Crystal & Symmetry & System & Functional & Remark & Result \\
\hline
Sc8P3Te3S & R-3m, No. 166 & neutral missing phosphorus atom (v_P), 30-atom supercell, referenced to the pure elements & r²SCAN & - & E_f 4.37 eV \\
BaIr2PdGa4 & R-3m, No. 166 & neutral missing gallium atom (v_Ga) (10-fold site), calculated in a cell of 32 atoms & r²SCAN & - & mean outward displacement of first-shell atoms from the defect site -0.053 Å; largest displacement of a host atom 0.147 Å \\
Pt3PdNi4(110) slab & P4mm, No. 99 & d_slab = 9.5 Å & GGA-PBEsol & - & γ_surf 2.35 J m-2 \\
MgScGaS4 & Imma, No. 74 & phosphorus-for-sulfur substitution (P_S) (next to 1 Ga, 1 Mg and 2 Sc), 1-in-16 replacement & r²SCAN & - & total magnetic moment per cell 1 Bohr magnetons; maximum local spin moment 0.420 Bohr magnetons \\
Sr2CoNbO6 & Fm-3m, No. 225 & neutral cobalt antisite on the niobium site (Co_Nb), 40-atom supercell, referenced to the pure elements & r2SCAN+rVV10 & - & E_f 9.17 eV \\
RuIrCu2Al8 & P422, No. 89 & - & AM05 & - & density of electronic states g(E) within roughly 0.4 eV on either side of the Fermi level 0.434 states/eV per atom \\
Hf2ZrTiN4 & R-3m, No. 166 & - & r²SCAN & - & density of electronic states g(E) within roughly 0.2 eV on either side of the Fermi level 0.333 states/eV per atom \\
Li2MgZrSe4 & P2/m, No. 10 & - & PET-MAD-S 1.6 (machine-learned potential) & - & enthalpy of formation -1.52 eV atom⁻¹ \\
Ti3Bi & Pm-3n, No. 223 & neutral missing bismuth atom (v_Bi), calculated in a cell of 32 atoms & r²SCAN & - & density of electronic states g(E) within roughly 0.4 eV on either side of the Fermi level 1.509 states/eV per atom \\
Ti2SnN & P63/mmc & - & LDA & doubtful: it includes the strain energy of another functional's geometry & enthalpy of formation -1.37 eV atom⁻¹ \\
CaPtP(110) slab & Pmc2_1, No. 26 & d_slab = 7.7 Å & HSE & - & computed electronic band gap 0.29 eV \\
Ti2CoCu(110) slab & P4mm, No. 99 & d_slab = 6.4 Å & r²SCAN & - & γ_surf 1.99 J m-2 \\